DFT results

PBEsol predicts that Ti6Si2C (space group P4/mmm) has a bulk modulus of 153 GPa.

PBEsol gives Cd2Hg3SSeTe3 (space group Cm) a bulk modulus of 45 GPa.

MACE-MPA-0 (machine-learned potential) gives D022 Pt3Ta (space group I4/mmm) a bulk modulus of 297 GPa.

PBEsol predicts that Zn2BC2 (space group I4/mmm) has a bulk modulus of 140 GPa.

PBEsol gives LaPd2GeSi (space group I4mm) a bulk modulus of 125 GPa.

PET-MAD-S 1.6 (machine-learned potential) gives the Zn-Sn-Bi compound ZnSnBi2 (space group R3m) a bulk modulus of 36 GPa.

SevenNet-l3i5 (machine-learned potential) gives Ti2W2CN (space group I-4m2) a bulk modulus of 194 GPa.

PET-MAD-S 1.6 (machine-learned potential) gives Al3GaPSb3 (space group R3m) a bulk modulus of 54 GPa.

HSE06 predicts that LiZr3 (space group P63/mmc) has a bulk modulus of 72 GPa.

PBEsol gives Be2CdS2Se (space group C222) a bulk modulus of 86 GPa.

PET-OMat-S (machine-learned potential) predicts that the Ca-Ni-Ga compound CaNi2Ga (space group R-3m) has a bulk modulus of 65 GPa.

PBEsol predicts that C5Si3Ti2 (space group Imm2) has a bulk modulus of 195 GPa.

PBE0 gives barium strontium cadmium phosphide (BaSrCdP2) (space group Cmc21) a bulk modulus of 45 GPa.

PET-OMat-S+D3(BJ) (machine-learned potential) predicts that yttrium scandium aluminum nitride (YScAl2N4) (space group C2/m) has a bulk modulus of 202 GPa.

PBEsol predicts that cadmium aluminum telluride (CdAl2Te4) (space group P-42m) has a bulk modulus of 33 GPa.

LDA predicts that thallium tantalum fluoride (TlTaF6) (space group Fm-3m) has a bulk modulus of 21 GPa.

r2SCAN gives chalcopyrite copper gallium ditelluride (space group I-42d) a bulk modulus of 55 GPa. Experimentally, it has a bulk modulus of 44 GPa (chalcopyrite).

PBEsol gives Sn2Ge3 (space group R3m) a bulk modulus of 54 GPa.

MACE-MPA-0 (machine-learned potential) predicts that magnesium zinc mercury arsenide (Mg4Zn3HgAs4) (space group P1) (remark: doubtful: it relaxed to a cell whose proportions differ from the given one's by over 8%) has a bulk modulus of 46 GPa.

PBEsol+D3(BJ) gives rubidium sodium phosphide (RbNa2P) (space group Pmmn) a bulk modulus of 17 GPa.

PBEsol predicts that actinium lutetium sulfide (AcLuS3) (space group Cmcm) has a bulk modulus of 77 GPa.

PBEsol gives Al3Cu3S5Se (space group P31m) a bulk modulus of 82 GPa.

PBEsol gives HfO7Si2Sr (space group Cmcm) a bulk modulus of 95 GPa.

r2SCAN predicts that Al4Ge3InLa2 (space group Amm2) has a bulk modulus of 67 GPa.